Calculated properties

Q: What does r2SCAN give for the (112) twin boundary of MnP-structured NiSi (remark: not checked against measurements)?
A: The work of separation is 2.68 J/m².

Q: What does transition-state theory on HSE06-D3(BJ)//r2SCAN+rVV10 give for the reaction O-H* + SiMe2(NMe2)2 → O-SiMe2(NMe2)* + HNMe2 (SiMe2(NMe2)2 = bis(dimethylamino)dimethylsilane) on Cu2O(100) with 5.6 bridging OH per nm² (a model of copper's native oxide) (1.43 nm² cell, gas at 10 Pa) (remark: not checked against measurements)?
A: The Arrhenius activation energy of desorption of the gaseous product (250 °C) is 0.38 eV and the log10 of the rate constant of desorption of the gaseous product in s⁻¹ (250 °C) is 12.1.

Q: What does HISS give for N_O in amorphous Ga-Zn oxide (Ga:Zn = 1:2) (O site, first-shell Zn at 1.96, 1.97, 1.99 and 2.00 Å in the undefected cell) (remark: a learned potential made the glass; not checked against measurements, and a related check on crystals missed; one site in one model)?
A: The transition level below conduction band (+1/-1) is 1.87 eV and the transition level above valence band (+1/-1) is 1.95 eV.

Q: What does HSE06 give for the Cl_O defect in Dy2 O3 (space group Ia-3)?
A: The distance from the Cl atom to its nearest neighbour, Dy (charge +1) is 2.52 Å, the displacement of the Cl atom from the lattice site (charge +1) is 0.35 Å, the distance from the Cl atom to its nearest neighbour, Dy (charge 0) is 2.53 Å, the displacement of the Cl atom from the lattice site (charge 0) is 0.37 Å, the distance from the Cl atom to its nearest neighbour, Dy (charge -1) is 2.52 Å and the displacement of the Cl atom from the lattice site (charge -1) is 0.36 Å.

Q: What does RPBE ΔSCF on r2SCAN+rVV10 geometries give for an N atom (bonded to O, and to Ru of the surface) of intact adsorbed NO on (2×2)-O_hcp/Ru(0001) at θ_O = 0.25 (surface concentration Γ = 0.99 nm⁻²) (remark: not checked against measurements)?
A: The core-level N 1s binding-energy shift (relative to N bonded to 3 H in gaseous NH3, after adding the adsorbate-free surface's work function) is -0.31 eV.

Task: estimate the transition-state theory on optB88-vdW//r2SCAN+rVV10 result for the reaction O-H* + HBpin → O-B(pin)* + H2 (HBpin = pinacolborane) on amorphous SiO2 with 4.1×10¹⁴ OH/cm² (1.45 nm² surface unit cell, gas-phase pressure of 10 Pa) (remark: r2SCAN+rVV10 missed its lab check on sticking probabilities; one patch of a glass that a learned potential made; the slab has a lower form).
Answer: Arrhenius activation energy of the reaction from the adsorbed state (250 °C) 1.32 eV, log10 of the rate constant of the reaction from the adsorbed state in s⁻¹ (250 °C) -1.5, log10 of the reverse rate constant in s⁻¹ (250 °C) -3.1 and log10 of the reaction probability per collision (250 °C) -8.1

Q: What does LDA give for the 8-formula-unit anatase TiO2 cell containing 2 La_Ti and 1 oxygen vacancy (V_O) (minimum-energy configuration among those examined, no residual stress, sp. gr. P1, anatase parent-cell axes (a ≤ b), monodomain at constant strain and 0 K) (remark: the same calculation in r2SCAN+rVV10 missed its lab check; the anatase cell is probably only metastable; the anatase cell is partly reconstructed)?
A: The mean static permittivity is 18.4, the static permittivity along a is 23.1, the static permittivity along b is 16.7 and the static permittivity along c is 15.2.

Task: estimate the r2SCAN result for a Si dangling bond (backed by three Si) near the interface of HfO2/SiO2 on Si(001) (0.6 Å into the Si from interface 4, the lower (001) face of Si against SiO2, total charge 0, reaction: Si• + HF → Si-F + H) (remark: one path at one site in one model; the released atom ends up bonded, not free; not checked against measurements).
Answer: reverse barrier 1.36 eV

Task: estimate the LDA result for charge-compensated Y/Sc co-doped polar orthorhombic ZrO2 (Pca2_1) with Y on 3.12% and Sc on 3.12% of cation sites and vacancies on 1.56% of O sites (stress-free, Zr30YScO63 SQS supercell, one configuration) (remark: not checked against measurements).
Answer: mean optical permittivity 5.41

Q: What does r2SCAN give for an O atom (bonded to 3 In; 2.37 Å from the defect) at interstitial H (charge +1; as a hydroxyl; nearest metals In at 2.5 Å, In at 2.8 Å, In at 2.9 Å, In at 3.1 Å and In at 3.1 Å) in amorphous In-Ga-Zn oxide (In:Ga:Zn = 3:1:1) (remark: such values missed their lab check; a learned potential made the glass)?
A: The quadrupole coupling C_Q of ¹⁷O is 6.08 MHz and the field-gradient asymmetry η is 0.22.

Task: estimate the harmonic transition-state theory on r2SCAN+rVV10//rev-vdW-DF2 result for the reaction SiF* + H* → HF* + Si* on Si-terminated tetragonal WSi2(112) (remark: the same calculation in rev-vdW-DF2 missed its lab check on barriers).
Answer: log10 of the backward rate constant in s⁻¹ (300 °C, per site at unit coverages) 6.2

Q: What does ωB97M-V//ωB97X-D3(BJ) give for the gas-phase dissociative electron attachment e⁻ + ZnEt2(OH2) → ZnEt(OH2)⁻ (as loosely held pieces) + C2H5 (remark: not checked against measurements)?
A: The thermochemical threshold energy at 0 K is 1.80 eV.